Relaxed structures from a DFT study of O on Si's site at the extrinsic stacking fault on (111) in Si (Fd-3m)

They can include metastable forms, forms that only their symmetry keeps from distorting, and reference structures, such as a clean host or a free molecule. Many lattices were held, and may come from another functional. Learned potentials proposed many of the starting structures, and made any amorphous part.

A periodic cell with the fault and a point defect at one site (1 O and 239 Si atoms), relaxed in r2SCAN:
240
Lattice="11.54 -6.6626 0 0 13.3252 0 0 0 31.4439" pbc="T T T"
Si 5.787 -3.324 2.341
Si 9.636 -3.325 2.343
Si 0.021 0.009 2.339
Si 3.866 0.007 2.34
Si 7.715 0.004 2.346
Si 1.942 3.34 2.34
Si 5.788 3.339 2.345
Si 9.634 3.338 2.34
Si 0.018 6.669 2.341
Si 3.864 6.675 2.346
Si 7.71 6.67 2.34
Si 1.941 10.003 2.343
Si 7.712 -4.434 3.126
Si 1.945 -1.1 3.129
Si 5.79 -1.103 3.128
Si 9.641 -1.106 3.136
Si 0.022 2.23 3.129
Si 3.865 2.229 3.128
Si 7.713 2.227 3.13
Si 1.942 5.561 3.128
Si 5.788 5.562 3.13
Si 9.638 5.562 3.12
Si 0.018 8.891 3.126
Si 3.865 8.898 3.136
Si 7.72 -4.429 5.481
Si 1.955 -1.093 5.487
Si 5.8 -1.097 5.486
Si 9.654 -1.104 5.496
Si 0.034 2.236 5.487
Si 3.874 2.234 5.485
Si 7.722 2.232 5.488
Si 1.952 5.567 5.486
Si 5.797 5.568 5.488
Si 9.65 5.569 5.474
Si 0.026 8.897 5.481
Si 3.873 8.909 5.497
Si 9.649 -5.535 6.262
Si 3.878 -2.191 6.292
Si 7.724 -2.21 6.269
Si 1.955 1.126 6.28
Si 5.797 1.123 6.271
Si 9.648 1.121 6.273
Si 0.044 4.45 6.292
Si 3.874 4.455 6.271
Si 7.73 4.46 6.258
Si 1.95 7.791 6.269
Si 5.797 7.791 6.273
Si 0.033 11.12 6.262
Si 9.658 -5.528 8.616
Si 7.732 -2.207 8.624
Si 1.963 1.132 8.641
Si 5.804 1.131 8.629
Si 9.656 1.121 8.629
Si 3.883 4.459 8.629
Si 7.747 4.472 8.61
Si 1.955 7.798 8.624
Si 5.8 7.8 8.629
Si 0.043 11.126 8.616
Si 3.885 -2.173 8.659
Si 0.062 4.449 8.659
Si 5.805 -3.303 9.421
Si 9.661 -3.312 9.411
Si 0.035 0.019 9.409
Si 7.727 0.012 9.404
Si 9.666 3.35 9.396
Si 5.824 3.362 9.375
Si 0.043 6.677 9.421
Si 3.875 6.684 9.404
Si 7.735 6.694 9.396
Si 1.963 10.02 9.412
Si 3.883 0.059 9.471
Si 1.994 3.332 9.471
Si 5.87 3.39 11.719
Si 9.686 3.353 11.746
Si 7.746 6.713 11.746
Si 5.807 -3.297 11.776
Si 9.678 -3.306 11.764
Si 0.037 0.022 11.762
Si 7.724 0.012 11.754
Si 0.048 6.678 11.776
Si 3.872 6.684 11.754
Si 1.976 10.035 11.764
Si 3.904 0.111 11.859
Si 2.048 3.326 11.859
Si 7.74 -4.399 12.549
Si 9.651 -1.088 12.547
Si 7.77 2.239 12.504
Si 5.824 5.61 12.504
Si 9.649 5.571 12.54
Si 0.06 8.903 12.549
Si 3.883 8.903 12.547
Si 1.966 -1.064 12.561
Si 5.793 -1.073 12.576
Si 0.061 2.235 12.561
Si 1.966 5.555 12.575
Si 4.063 2.346 12.723
Si 11.473 -4.492 14.926
Si 7.633 -4.394 14.918
Si 9.592 -1.121 14.918
Si 5.625 -0.938 14.94
Si 7.689 2.21 14.865
Si 1.998 5.343 14.94
Si 9.566 5.525 14.91
Si 5.757 5.556 14.864
Si 0.01 8.81 14.918
Si 3.824 8.87 14.918
Si 1.846 12.185 14.926
Si 5.688 3.286 15.428
O 3.067 1.773 15.51
Si 9.578 -3.334 15.712
Si 5.689 -3.235 15.698
Si 7.655 0.009 15.693
Si 9.608 3.292 15.689
Si 0.041 6.547 15.698
Si 3.833 6.628 15.693
Si 11.463 6.62 15.713
Si 7.653 6.677 15.689
Si 1.9 9.964 15.712
Si 3.579 0.182 15.78
Si 1.945 3.012 15.78
Si 5.666 3.273 17.864
Si 7.656 -0.008 18.043
Si 11.514 -0.03 18.047
Si 9.574 3.308 18.035
Si 3.819 6.638 18.043
Si 7.65 6.641 18.035
Si 5.729 9.989 18.047
Si 9.573 -3.351 18.06
Si 3.785 -0.02 18.102
Si 1.874 3.291 18.102
Si 11.5 6.641 18.065
Si 1.883 9.969 18.06
Si 7.605 4.393 18.745
Si 7.653 -2.229 18.838
Si 11.493 -2.241 18.85
Si 5.724 1.106 18.809
Si 9.586 1.089 18.827
Si 3.818 4.408 18.809
Si 11.494 4.42 18.843
Si 1.894 7.745 18.838
Si 9.573 7.747 18.842
Si 5.735 7.761 18.827
Si 3.804 11.077 18.85
Si 1.87 1.082 18.907
Si 7.665 -2.23 21.212
Si 11.513 -2.238 21.222
Si 5.741 1.108 21.192
Si 9.594 1.094 21.204
Si 3.829 4.419 21.192
Si 7.644 4.415 21.15
Si 11.508 4.424 21.215
Si 1.9 7.755 21.212
Si 5.743 7.764 21.203
Si 9.584 7.756 21.215
Si 3.816 11.092 21.222
Si 1.885 1.09 21.262
Si 9.586 -3.346 22.004
Si 3.828 -0.011 22.007
Si 7.664 -0.006 21.991
Si 11.516 -0.014 22.003
Si 1.903 3.323 22.007
Si 5.744 3.318 21.997
Si 9.574 3.319 21.978
Si 3.825 6.643 21.991
Si 7.661 6.634 21.978
Si 11.5 6.641 22.02
Si 1.894 9.977 22.004
Si 5.744 9.982 22.003
Si 7.674 -0.008 24.349
Si 9.589 3.323 24.341
Si 3.83 6.65 24.349
Si 7.673 6.643 24.341
Si 9.597 -3.343 24.357
Si 3.835 -0.01 24.361
Si 11.522 -0.009 24.357
Si 1.909 3.326 24.36
Si 5.753 3.322 24.354
Si 11.516 6.649 24.369
Si 1.904 9.983 24.357
Si 5.753 9.983 24.357
Si 11.524 -4.45 25.141
Si 5.757 -1.121 25.145
Si 9.598 -1.119 25.138
Si 3.833 2.213 25.143
Si 7.676 2.211 25.14
Si 11.516 2.215 25.135
Si 1.908 5.547 25.145
Si 5.753 5.542 25.14
Si 9.593 5.539 25.144
Si 3.83 8.872 25.139
Si 7.676 8.866 25.135
Si 1.908 12.205 25.141
Si 11.534 -4.446 27.498
Si 5.766 -1.116 27.501
Si 9.609 -1.115 27.496
Si 3.843 2.217 27.5
Si 7.687 2.216 27.498
Si 11.53 2.218 27.494
Si 1.918 5.549 27.501
Si 5.764 5.547 27.498
Si 9.607 5.545 27.5
Si 3.84 8.877 27.496
Si 7.687 8.875 27.494
Si 1.918 12.21 27.498
Si 7.69 -2.228 28.284
Si 11.535 -2.224 28.283
Si 1.92 1.107 28.283
Si 5.767 1.106 28.287
Si 9.611 1.106 28.285
Si 3.843 4.439 28.287
Si 7.687 4.436 28.287
Si 11.535 4.438 28.284
Si 1.917 7.772 28.284
Si 5.765 7.768 28.285
Si 9.612 7.768 28.284
Si 3.843 11.099 28.283
Si 9.623 -5.551 30.641
Si 3.853 -2.22 30.641
Si 7.701 -2.222 30.642
Si 1.931 1.112 30.64
Si 5.778 1.111 30.645
Si 9.623 1.111 30.642
Si 0.006 4.443 30.641
Si 3.854 4.445 30.645
Si 7.698 4.442 30.643
Si 1.929 7.776 30.642
Si 5.776 7.774 30.642
Si 0.006 11.106 30.641
Si 5.778 -3.329 31.428
Si 9.626 -3.33 31.429
Si 0.01 0.003 31.427
Si 3.855 0.002 31.427
Si 7.703 0 31.431
Si 1.932 3.334 31.427
Si 5.778 3.333 31.432
Si 9.624 3.333 31.428
Si 0.008 6.664 31.428
Si 3.854 6.668 31.431
Si 7.701 6.664 31.427
Si 1.931 9.997 31.429

A periodic cell with the fault and a point defect at one site (1 O and 239 Si atoms), relaxed in r2SCAN:
240
Lattice="11.54 -6.6626 0 0 13.3252 0 0 0 31.4439" pbc="T T T"
Si 9.615 -3.331 2.345
Si 3.847 -0.003 2.345
Si 11.539 0.001 2.345
Si 1.921 3.332 2.346
Si 5.772 3.332 2.346
Si 9.618 3.332 2.345
Si 7.695 6.663 2.345
Si 1.924 9.992 2.345
Si 5.77 9.992 2.345
Si 7.696 -0.001 2.351
Si 3.847 6.665 2.351
Si 11.538 6.661 2.351
Si 7.694 -4.442 3.132
Si 11.537 -4.441 3.13
Si 5.771 -1.114 3.13
Si 9.62 -1.112 3.138
Si 3.847 2.221 3.124
Si 7.697 2.222 3.13
Si 1.921 5.554 3.13
Si 5.773 5.555 3.13
Si 9.614 5.55 3.138
Si 0 8.884 3.132
Si 3.847 8.887 3.138
Si 1.923 12.211 3.13
Si 7.693 -4.442 5.489
Si 11.534 -4.442 5.485
Si 5.773 -1.116 5.485
Si 9.623 -1.115 5.497
Si 3.847 2.22 5.476
Si 7.7 2.22 5.485
Si 9.61 5.548 5.497
Si 1.92 5.557 5.485
Si 5.773 5.558 5.485
Si 0 8.883 5.489
Si 3.847 8.891 5.497
Si 1.92 12.209 5.485
Si 1.919 1.108 6.25
Si 5.774 1.108 6.25
Si 3.847 4.446 6.25
Si 3.847 -2.21 6.285
Si 7.698 -2.223 6.279
Si 9.621 1.107 6.279
Si 0.009 4.436 6.284
Si 7.684 4.436 6.285
Si 11.535 4.439 6.279
Si 1.924 7.778 6.279
Si 5.77 7.778 6.279
Si 9.612 7.77 6.279
Si 3.846 -2.208 8.648
Si 7.7 -2.223 8.636
Si 1.919 1.108 8.597
Si 5.774 1.108 8.597
Si 9.621 1.105 8.637
Si 0.01 4.435 8.647
Si 3.846 4.446 8.596
Si 7.682 4.435 8.648
Si 11.533 4.439 8.636
Si 1.925 7.779 8.636
Si 5.767 7.779 8.637
Si 9.611 7.767 8.636
Si 5.77 -3.32 9.424
Si 9.627 -3.338 9.424
Si 0.001 0 9.41
Si 3.846 0.033 9.404
Si 7.692 0 9.411
Si 1.951 3.315 9.401
Si 5.742 3.315 9.403
Si 9.606 3.325 9.424
Si 0.01 6.657 9.424
Si 3.846 6.661 9.411
Si 7.683 6.657 9.424
Si 1.923 10.005 9.424
Si 3.846 0.306 11.746
Si 2.188 3.179 11.743
Si 5.503 3.178 11.744
Si 9.691 -3.354 11.775
Si 5.752 -3.257 11.775
Si 7.706 -0.008 11.765
O 3.845 2.224 11.798
Si 9.542 3.308 11.775
Si 0.056 6.609 11.775
Si 7.637 6.609 11.775
Si 3.846 6.678 11.764
Si 11.526 6.654 11.764
Si 1.941 10.068 11.775
Si 7.693 -4.442 12.554
Si 9.636 -1.122 12.558
Si 1.971 -0.983 12.56
Si 5.721 -0.983 12.561
Si 0.136 2.198 12.56
Si 7.557 2.199 12.56
Si 2.01 5.446 12.56
Si 5.683 5.446 12.56
Si 9.597 5.54 12.558
Si -0.001 8.883 12.554
Si 3.846 8.905 12.557
Si 7.694 -4.443 14.925
Si 1.938 -1.091 14.932
Si 5.755 -1.091 14.932
Si 9.616 -1.111 14.93
Si 0.026 2.222 14.931
Si 3.847 2.218 14.877
Si 7.667 2.222 14.932
Si 1.934 5.527 14.932
Si 5.759 5.527 14.932
Si 9.617 5.551 14.93
Si 0 8.882 14.926
Si 3.847 8.881 14.929
Si 5.769 -3.323 15.703
Si 9.625 -3.337 15.703
Si 0.003 0.001 15.715
Si 3.846 0.038 15.723
Si 7.689 0.001 15.715
Si 1.958 3.309 15.721
Si 5.734 3.309 15.722
Si 9.607 3.325 15.703
Si 0.008 6.656 15.703
Si 3.846 6.657 15.715
Si 7.685 6.656 15.703
Si 1.924 10.002 15.703
Si 5.77 -3.327 18.058
Si 9.621 -3.334 18.058
Si 0 -0.001 18.067
Si 3.847 0 18.072
Si 7.693 0 18.066
Si 1.925 3.329 18.07
Si 5.769 3.33 18.071
Si 9.612 3.329 18.058
Si 0.004 6.659 18.058
Si 3.847 6.662 18.066
Si 7.69 6.659 18.058
Si 1.924 9.998 18.058
Si 7.696 -2.223 18.847
Si 9.619 1.108 18.847
Si 11.537 4.439 18.847
Si 1.923 7.775 18.847
Si 5.77 7.775 18.847
Si 9.614 7.771 18.847
Si 3.847 -2.222 18.854
Si 1.924 1.11 18.856
Si 5.77 1.11 18.856
Si 0.001 4.44 18.853
Si 3.847 4.441 18.856
Si 7.693 4.441 18.853
Si 9.616 -5.553 21.223
Si 7.694 -2.222 21.222
Si 11.539 -2.22 21.227
Si 1.923 1.11 21.229
Si 5.771 1.11 21.229
Si 9.618 1.11 21.223
Si 3.847 4.442 21.229
Si 7.695 4.442 21.227
Si 1.923 7.774 21.223
Si 5.771 7.774 21.223
Si -0.001 11.103 21.223
Si 3.847 11.102 21.227
Si 5.771 -3.332 22.014
Si 9.616 -3.332 22.014
Si 3.847 -0.001 22.015
Si 7.695 -0.001 22.013
Si 1.923 3.332 22.015
Si 5.771 3.332 22.015
Si 9.618 3.33 22.014
Si 0.001 6.663 22.014
Si 3.847 6.664 22.013
Si 7.693 6.663 22.014
Si 11.539 6.661 22.013
Si 1.923 9.993 22.014
Si 5.771 -3.332 24.368
Si 9.617 -3.332 24.368
Si 3.847 -0.001 24.369
Si 7.695 -0.001 24.367
Si 1.923 3.331 24.369
Si 5.77 3.331 24.368
Si 9.617 3.33 24.368
Si 0.001 6.663 24.368
Si 3.847 6.664 24.367
Si 7.693 6.663 24.368
Si 1.923 9.994 24.368
Si -0.001 13.324 24.367
Si 7.694 -4.442 25.154
Si 1.923 -1.11 25.152
Si 5.771 -1.11 25.152
Si 9.617 -1.111 25.152
Si 0 2.22 25.152
Si 3.847 2.221 25.153
Si 7.694 2.22 25.152
Si 1.924 5.552 25.152
Si 5.77 5.552 25.152
Si 9.616 5.552 25.152
Si 0 8.883 25.154
Si 3.847 8.884 25.152
Si 7.694 -4.442 27.509
Si 1.923 -1.11 27.508
Si 5.771 -1.11 27.508
Si 9.617 -1.111 27.508
Si 0 2.22 27.508
Si 3.847 2.221 27.51
Si 7.694 2.22 27.508
Si 1.924 5.552 27.508
Si 5.77 5.552 27.508
Si 9.617 5.552 27.508
Si 0 8.883 27.509
Si 3.847 8.883 27.508
Si 9.617 -5.552 28.294
Si 3.847 -2.221 28.293
Si 7.694 -2.22 28.294
Si 1.923 1.11 28.295
Si 5.771 1.11 28.295
Si 9.617 1.11 28.294
Si 0 4.442 28.293
Si 3.847 4.442 28.295
Si 7.694 4.442 28.293
Si 1.924 7.773 28.294
Si 5.77 7.773 28.294
Si 0.001 11.105 28.294
Si 9.618 -5.552 30.649
Si 3.847 -2.222 30.648
Si 7.693 -2.221 30.649
Si 9.616 1.11 30.649
Si 0 4.442 30.648
Si 7.694 4.442 30.648
Si 1.924 7.772 30.649
Si 5.77 7.772 30.649
Si 0.001 11.105 30.649
Si 1.923 1.11 30.651
Si 5.771 1.11 30.651
Si 3.847 4.442 30.651
Si 5.77 -3.332 31.434
Si 9.616 -3.331 31.433
Si -0.001 -0.001 31.438
Si 3.847 -0.001 31.434
Si 7.695 -0.001 31.438
Si 1.923 3.332 31.434
Si 5.772 3.332 31.435
Si 9.618 3.332 31.433
Si -0.001 6.663 31.434
Si 3.847 6.664 31.438
Si 7.695 6.663 31.433
Si 1.924 9.993 31.434

A periodic cell with the fault and a point defect at one site (1 O and 239 Si atoms), relaxed in r2SCAN:
240
Lattice="11.54 -6.6626 0 0 13.3252 0 0 0 31.4439" pbc="T T T"
Si 5.752 -3.321 2.346
Si 9.6 -3.323 2.345
Si 3.826 0.009 2.344
Si 7.672 0.011 2.343
Si 11.524 0.009 2.345
Si 1.904 3.341 2.348
Si 5.751 3.342 2.344
Si 9.598 3.34 2.346
Si 7.674 6.67 2.347
Si 1.906 10.006 2.347
Si 3.829 6.68 2.358
Si 11.515 6.667 2.358
Si 11.522 -4.434 3.139
Si 1.905 -1.1 3.138
Si 5.748 -1.1 3.133
Si 9.596 -1.099 3.125
Si 3.828 2.23 3.131
Si 7.673 2.233 3.133
Si 11.523 2.23 3.13
Si 1.907 5.563 3.139
Si 5.751 5.561 3.138
Si 7.675 8.892 3.131
Si 9.587 5.555 3.15
Si 3.829 8.906 3.15
Si 11.517 -4.432 5.498
Si 1.899 -1.092 5.497
Si 5.744 -1.095 5.492
Si 9.59 -1.096 5.479
Si 3.823 2.234 5.488
Si 7.667 2.235 5.492
Si 11.519 2.233 5.487
Si 1.903 5.565 5.499
Si 5.741 5.563 5.498
Si 9.573 5.551 5.516
Si 3.825 8.92 5.516
Si 7.671 8.894 5.487
Si 3.822 -2.174 6.321
Si 7.669 -2.208 6.268
Si 11.51 -2.204 6.269
Si 1.905 1.125 6.288
Si 5.745 1.124 6.274
Si 9.593 1.124 6.268
Si 3.825 4.448 6.289
Si 7.64 4.439 6.322
Si 11.514 4.453 6.276
Si 1.904 7.792 6.28
Si 5.747 7.789 6.276
Si 9.59 7.779 6.28
Si 7.666 -2.21 8.622
Si 11.501 -2.199 8.621
Si 5.751 1.121 8.63
Si 9.593 1.128 8.622
Si 1.902 1.152 8.647
Si 3.8 4.438 8.648
Si 11.509 4.457 8.629
Si 1.906 7.796 8.635
Si 5.74 7.791 8.63
Si 9.587 7.775 8.636
Si 3.819 -2.143 8.702
Si 7.611 4.426 8.703
Si 11.524 -6.649 9.41
Si 5.74 -3.308 9.414
Si 9.584 -3.323 9.406
Si 7.678 0.009 9.411
Si 11.517 0.022 9.405
Si 9.581 3.345 9.414
Si 1.866 3.364 9.441
Si 3.826 6.669 9.41
Si 7.655 6.665 9.424
Si 1.902 10.025 9.423
Si 3.833 0.112 9.525
Si 5.665 3.286 9.528
Si 11.525 -6.635 11.759
Si 5.74 -3.315 11.761
Si 9.585 -3.348 11.754
Si 7.712 -0.01 11.763
Si 1.951 3.312 11.771
Si 9.589 3.349 11.761
Si 7.626 6.606 11.771
Si -0.001 6.694 11.753
Si 3.815 6.66 11.759
Si 1.94 10.078 11.771
Si 3.943 0.241 11.925
Si 5.611 3.125 11.929
Si 11.538 -4.413 12.509
Si 9.629 -1.119 12.54
Si 1.898 5.536 12.509
Si 9.6 5.563 12.546
Si -0.001 8.931 12.544
Si 3.83 8.891 12.546
Si 7.649 8.86 12.544
Si 5.785 -1.09 12.564
Si 1.967 -0.978 12.565
Si 7.686 2.199 12.564
Si 5.677 5.446 12.567
O 4.482 1.861 12.839
Si 3.99 2.142 14.627
Si 7.718 -4.457 14.911
Si 1.931 -1.114 14.922
Si 5.811 -1.143 14.926
Si 9.635 -1.12 14.911
Si 0.022 2.215 14.874
Si 7.744 2.203 14.926
Si 1.94 5.537 14.874
Si 9.634 5.541 14.916
Si 5.778 5.55 14.923
Si 0.027 8.871 14.91
Si 3.866 8.875 14.916
Si 2.03 3.27 15.521
Si 3.881 -0.009 15.634
Si 5.798 3.308 15.636
Si 9.646 -3.342 15.69
Si 0.011 0.005 15.696
Si 7.719 -0.014 15.713
Si 9.656 3.321 15.708
Si 0.024 6.644 15.69
Si 3.848 6.651 15.696
Si 7.711 6.652 15.699
Si 1.943 9.985 15.698
Si 5.798 9.967 15.708
Si 1.983 3.297 17.931
Si 9.636 -3.341 18.038
Si 0.012 -0.003 18.044
Si 3.866 0.017 18.006
Si 5.766 3.307 18.007
Si 0.019 6.652 18.038
Si 3.856 6.655 18.044
Si 7.704 6.654 18.048
Si 1.937 9.99 18.047
Si 5.788 -3.341 18.054
Si 7.713 -0.01 18.058
Si 9.635 3.321 18.054
Si 9.628 -5.56 18.835
Si 3.863 -2.212 18.81
Si 7.715 -2.231 18.838
Si 1.943 1.111 18.807
Si 5.785 1.103 18.828
Si 9.637 1.098 18.838
Si 0.05 4.414 18.776
Si 3.857 4.426 18.807
Si 7.695 4.424 18.811
Si 1.936 7.768 18.835
Si 5.779 7.763 18.837
Si 0.014 11.103 18.837
Si 3.856 -2.216 21.193
Si 7.705 -2.227 21.211
Si 1.934 1.111 21.189
Si 5.776 1.106 21.204
Si 9.628 1.103 21.211
Si 0.025 4.427 21.169
Si 3.852 4.432 21.189
Si 7.693 4.431 21.193
Si 1.931 7.771 21.208
Si 5.775 7.767 21.21
Si 9.622 7.767 21.208
Si 0.007 11.102 21.21
Si 5.775 -3.333 21.992
Si 9.636 -3.333 21.985
Si 0.011 0 21.991
Si 3.852 0 21.993
Si 7.7 -0.004 21.996
Si 1.934 3.325 21.991
Si 5.773 3.327 21.993
Si 9.621 3.328 21.992
Si 0.011 6.647 21.985
Si 3.852 6.653 21.992
Si 7.698 6.653 21.993
Si 1.934 9.994 21.993
Si 5.769 -3.332 24.349
Si 9.623 -3.331 24.344
Si 0.003 0.001 24.348
Si 1.924 3.33 24.349
Si 9.615 3.331 24.349
Si 0.002 6.655 24.344
Si 3.847 6.658 24.349
Si 7.694 6.658 24.349
Si 1.926 9.994 24.349
Si 3.846 0 24.35
Si 7.693 -0.001 24.352
Si 5.768 3.33 24.35
Si 7.695 -4.442 25.13
Si 1.923 -1.111 25.139
Si 5.769 -1.111 25.138
Si 9.617 -1.111 25.137
Si 0.001 2.221 25.139
Si 3.845 2.221 25.14
Si 7.692 2.221 25.138
Si 1.923 5.55 25.139
Si 5.769 5.551 25.139
Si 9.618 5.552 25.136
Si 0 8.88 25.13
Si 3.847 8.881 25.136
Si 7.688 -4.44 27.491
Si 11.534 -4.44 27.497
Si 1.917 -1.108 27.498
Si 5.763 -1.108 27.496
Si 9.61 -1.108 27.496
Si 3.838 2.224 27.5
Si 7.687 2.223 27.496
Si 11.534 2.222 27.492
Si 1.917 5.554 27.497
Si 5.763 5.554 27.498
Si 9.611 5.554 27.495
Si 3.841 8.885 27.495
Si 7.686 -2.219 28.284
Si 11.533 -2.218 28.285
Si 1.914 1.113 28.289
Si 5.762 1.114 28.284
Si 9.61 1.113 28.284
Si 3.839 4.446 28.289
Si 7.687 4.445 28.284
Si 11.533 4.443 28.284
Si 1.917 7.776 28.284
Si 5.764 7.776 28.284
Si 9.609 7.775 28.284
Si 3.84 11.106 28.284
Si 7.681 -2.215 30.643
Si 11.527 -2.216 30.643
Si 1.907 1.115 30.648
Si 5.756 1.117 30.642
Si 9.604 1.116 30.643
Si 7.681 4.447 30.642
Si 11.527 4.446 30.644
Si 3.833 4.451 30.648
Si 1.911 7.78 30.644
Si 5.758 7.779 30.644
Si 9.603 7.778 30.644
Si 3.834 11.11 30.642
Si 5.757 -3.325 31.432
Si 9.604 -3.326 31.431
Si 3.832 0.006 31.43
Si 7.678 0.007 31.429
Si 11.528 0.006 31.431
Si 1.909 3.338 31.434
Si 5.756 3.338 31.43
Si 9.603 3.338 31.432
Si 3.834 6.674 31.439
Si 7.68 6.668 31.432
Si 11.523 6.666 31.439
Si 1.911 10.001 31.432
